Calculated properties

DFT-r2SCAN gives Y2SnTe4 (space group C2/m) a mh* (harmonic average over directions) of 0.619 mₑ.
r2SCAN+SOC gives a neutral B vacancy in Ba2Ir2BGe2 (space group C2/m) (28-atom cell, from the pure elements) (remark: doubtful: it includes the strain energy of another functional's geometry) a formation enthalpy of 1.72 eV.
DFT-HSE06 gives neutral V_Si (site 1 of 5) in MoSi5C6 (space group P3m1) (calculated in a cell of 48 atoms) a N(E) within ~0.4 eV of EF of 0.125 states/eV per atom.
PET-OMAD-S (machine-learned potential) predicts that a neutral Ti-on-Zn antisite in Ti2Rh9Zn (space group P4/mmm) (48-atom cell, from the pure elements) has a formation enthalpy of -2.07 eV.
DSH gives Y6ScAlN8 (space group P2/m) a calculated largest Eg near the Fermi energy of 1.289 eV and a calculated energy of the lowest unoccupied state relative to the highest occupied state of 1.289 eV.
DFT-HSE06 gives Pb_In (11-fold site) in Ni4Ag3In3 (space group P-3m1) (1-in-9 replacement) a N(E) within ~0.4 eV of EF of 0.381 states/eV per atom.
SevenNet-l3i5 (machine-learned potential) gives Co4Ru3Ni (space group P-4m2) a volume per atom of 11.9 Å³/atom.
AM05 predicts that neutral V_Cu in NiAgCu2 (space group P4/mmm) (pure-element reservoirs, 32-atom supercell) (remark: doubtful: it includes the strain energy of another functional's geometry) has a formation enthalpy of 1.38 eV.
SOGGA predicts that TiP (space group I41md) has a magnetic moment per atom of 0.19 Bohr magnetons per atom.
PET-MAD-S 1.6 (machine-learned potential) gives Pd8SeS (space group P-4) a volume per atom of 15.5 Å³/atom.
r2SCAN+D3(BJ) gives Ge3SSe5 (space group P31m) a G_Hill of 23.46 GPa, an E_Hill of 58.60 GPa, an elastic modulus C11 of 141.6 GPa, an elastic modulus C12 of 39.46 GPa, an elastic modulus C13 of 12.56 GPa and an elastic modulus C33 of 32.34 GPa.
rev-vdW-DF2 predicts that Hf substituting for Zr in NaZr2AsTe2 (space group R-3m) (1 in 8) has a N(E) within ~0.4 eV of EF of 0.317 states/eV per atom.